Computed values

lithium arsenide (Li3As) [P6/mmm], (11-20) face, d_slab = 4.5 Å | PBE | calculated lowest direct bandgap 1.297 eV
cubic perovskite CaSnO3 [Pm-3m] | SevenNet-0 (machine-learned potential) | longitudinal sound speed in the polycrystalline material 7.201 km s⁻¹ | transverse wave speed cT in a polycrystalline solid 4.092 km s⁻¹ | Debye temperature from elastic constants 569.5 K; vs measured: CaSnO3 (orthorhombic, Pnma): longitudinal speed of sound = 6.97 km/s (polycrystal); CaSnO3 (perovskite structure, Pnma): transverse speed of sound = 3.87 km/s (polycrystal)
ordered Na0.5Li0.5NbO3 [R3] | HSEsol | calculated largest gap near EF 4.692 eV | calculated occupied-unoccupied gap 4.692 eV
Cu4HN [P-42m], neutral Li_{i}, biaxially strained by +1.2% in the (001) plane, supercell of 24 atoms, pure-element chemical potentials | SevenNet-l3i5 (machine-learned potential) | formation enthalpy -1.14 eV
NbVO5 [Cm], (010) surface, 3.7 Å film | r2SCAN | surface energy 0.58 J/m2
SnSi3C4 [P3m1], Ge substituting for Si (site 2 of 3), 1 in 12 | PBEsol | unit-cell parameter a 3.208 Å | lattice parameter c 10.56 Å | mean dopant–neighbour distance over the 4 closest atoms 1.991 Å | relative change in volume per atom 0.838 %
CdO4SiZn [I2_12_12_1], Al_{Si}, 1 of 4 replaced | PBEsol | unit-cell parameter a 6.801 Å | lattice parameter b 6.989 Å | lattice parameter c 7.455 Å | mean dopant–neighbour distance over the 4 closest atoms 1.768 Å | relative change in volume per atom 0.959 %
aluminum diboride (AlB2), (11-20) surface slab, thickness ≈ 8 Å, Mn substituted for the outermost Al | LDA | DOS within ~0.2 eV of EF 0.351 states/eV per atom | spin polarisation near the Fermi level -9.40 % | max. atomic spin moment ms 2.033 μ_B
thorium oxyselenide (ThOSe) [P4/nmm], neutral H_{i}, 24-atom host supercell, chemical potentials taken from the elemental phases | r2SCAN | formation enthalpy 2.21 eV
CuKS3Zr [Cmcm], Cd_{Cu}, 1 of 6 replaced | PBE | unit-cell parameter a 3.770 Å | lattice parameter b 14.43 Å | lattice parameter c 9.922 Å | mean dopant–neighbour distance over the 4 closest atoms 2.478 Å | relative change in volume per atom 1.980 %
Ta4Zn5 [I4/mmm] | PBE | DOS within ~0.4 eV of EF 0.496 states/eV per atom
O6PbSnTi2 [P4mm], F_{O} (1-fold site), F doping level: 8.33% | PBEsol (remark: doubtful) | total magnetization of the cell 0.156 μ_B | max. atomic spin moment ms 0.050 μ_B